Simulation summary

1. SnAuScS$_{2}$Se in Cmcm, Br replacing Se (BrSe), 1 of 6 replaced: MS-PBEl (remark: doubtful: it includes the strain energy of another functional's geometry) substitutional energy 0.29 eV
2. Pt$_{2}$Te$_{3}$ in C2/m, Bi replacing Pt (BiPt) (next to 6 Te), 1 of 12 replaced: r²SCAN substitutional energy 1.80 eV